When the (0001) facet of Fe4Co3 (space group No. 166) (slab thickness = 11.3 Å) is calculated with r2SCAN+rVV10, the DOS within ~0.2 eV of E_F is 0.406 states/eV per atom, the spin polarization around the Fermi energy is -44.27 % and the maximum local spin moment is 3.268 Bohr magnetons.

We ran r2SCAN+rVV10 on Ru4Rh3Ni (space group No. 187) and found that its DOS within ~0.2 eV of E_F is 1.128 states/eV per atom.

We ran MVS on the (11-20) surface of Ir3Zn (space group P-6m2) (5.4 Å film) and found that its DOS within ~0.2 eV of E_F is 0.896 states/eV per atom.

When IrRh2In4 (space group No. 166) is calculated with HSE06, the DOS within ~0.2 eV of E_F is 0.412 states/eV per atom.

When a (110) film of TaOsSb (about 13 Å thick (on the ordered crystal's own axes), with Bi for the outermost Sb) is calculated with r2SCAN, the DOS within ~0.2 eV of E_F is 0.178 states/eV per atom.

We ran HSE06 on the (11-20) surface of CaScB4 (space group P6/mmm) (9.5 Å film) and found that its DOS within ~0.2 eV of E_F is 0.179 states/eV per atom.

When a (100) film of AuGeTe4 (about 10 Å thick (on the ordered crystal's own axes), with Se for the outermost Te) is calculated with PBEsol (remark: doubtful), the DOS within ~0.2 eV of E_F is 0.450 states/eV per atom.

When the (100) surface of Rh4Co (space group C2/m) (11.4 Å film) is calculated with PBEsol+SOC, the DOS within ~0.2 eV of E_F is 1.560 states/eV per atom, the maximum local spin moment is 1.758 Bohr magnetons and the maximum absolute local orbital moment is 0.100 Bohr magnetons.

When a (001) film of Y2Sb (about 8 Å thick) is calculated with r2SCAN, the DOS within ~0.2 eV of E_F is 0.818 states/eV per atom.

We ran HSE12 on the (100) facet of GdCuGa3 (space group No. 107) (slab thickness = 6.1 Å) and found that its DOS within ~0.2 eV of E_F is 0.353 states/eV per atom, its spin polarization around the Fermi energy is 18.30 % and its maximum local spin moment is 7.186 Bohr magnetons.

We ran HSE06 on BaCa3Pd (space group P63/mmc) (remark: doubtful) and found that its DOS within ~0.2 eV of E_F is 0.703 states/eV per atom.

When the (010) facet of Sc2CoSiGe (space group No. 12) (slab thickness = 7.9 Å) is calculated with PBEsol, the DOS within ~0.2 eV of E_F is 0.966 states/eV per atom.